First-principles data

Compound	Method	Calculated band-gap energy [eV]	experiment
cubic ZnS	r2SCANh	3.37	band gap 3.6 eV (sphalerite, at Γ)